orthorhombic B1 Mn2 Sc1 [Cmcm]
functional: r2SCAN
net magnetization: 0.00 μB/atom

rhombohedral Co17 La2 [R-3m]
functional: r2SCAN
net magnetization: 1.51 μB/atom

cubic Cr1 H8 Li6 [Fm-3m]
functional: r2SCAN
net magnetization: 0.27 μB/atom

monoclinic F7 Sc1 Sr2 [P2_1/c]
functional: r2SCAN+rVV10
net magnetization: 0.00 μB/atom

orthorhombic Cl1 K3 O1 [Pnma]
functional: r2SCAN
net magnetization: 0.00 μB/atom

GdFeO3 [Pnma]
functional: r2SCAN
remark: the magnetic order is undecided
net magnetization: 0.00 μB/atom
lab value: saturation moment per atom = 0.0098 μB (orthoferrite, in a saturating field, weak ferromagnetic moment of canted antiferromagnet)

rhombohedral Co4 Ga1 Sn3 [R3]
functional: r2SCAN
net magnetization: 0.38 μB/atom

hexagonal Ni3 Sc1 Si2 [P6/mmm]
functional: r2SCAN
remark: the magnetic order is undecided
net magnetization: 0.12 μB/atom

LiMgAl2 [Fm-3m]
functional: r2SCAN
net magnetization: 0.00 μB/atom

V3Cr2B6 [Cmmm]
functional: r2SCAN
net magnetization: 0.00 μB/atom

orthorhombic O2 Zn1 Zr4 [Cmcm]
functional: r2SCAN
net magnetization: 0.00 μB/atom

tetragonal Mg1 N2 Ti1 [I4_1/amd]
functional: r2SCAN
net magnetization: 0.00 μB/atom

tetragonal Al2 Ge1 Zr1 [I4/mmm]
functional: OFR2
net magnetization: 0.00 μB/atom

cubic Be2 Mn1 Rh1 [Fm-3m]
functional: r2SCAN
net magnetization: 0.83 μB/atom

orthorhombic Mn1 S1 Se4 Zn4 [Imm2]
functional: r2SCAN
net magnetization: 0.00 μB/atom

α-copper pyroarsenate
functional: r2SCAN
net magnetization: 0.00 μB/atom